Simulation summary

O interstitial near SiO2 on polar-face 4H-SiC, 0.6 Å from interface 2 on the amorphous SiO2 side, C face (000-1) of 4H-SiC, q = 0: 2 Si bonds, q = -2: 2 Si bonds by hybrid DFT (HSE06) (remark: one site in one model; a metastable level; includes a wider rearrangement of the stack; its rebonding leaves an atom further out short of a bond; the defect moves or rebonds away from this site; not converged with the cell's size; this method missed its lab check) -> -1/-2 trap level above the valence band edge of 4H-SiC 2.52 eV, -1/-2 transition level below the CBM of 4H-SiC 0.61 eV, (-1/-2) charge transition level above the VBM of amorphous SiO2 4.75 eV, energy from the -1/-2 transition level up to the amorphous SiO2 CBM 2.72 eV
Si vacancy near the Al2O3/4H-SiC(0001) interface, site bound to 4 C in 4H-SiC, 4.0 Å from interface 2, where its (000-1) carbon face meets Al2O3 by HISS (remark: one site in one model; a metastable level in HSE06; the defect moves or rebonds away from this site; includes a wider rearrangement of the stack; involves a charge that breaks a bond of the interface's own; a broken-symmetry spin state; the same calculation in HSE06 missed its lab check) -> 0/-1 trap level above the valence band edge of 4H-SiC 1.77 eV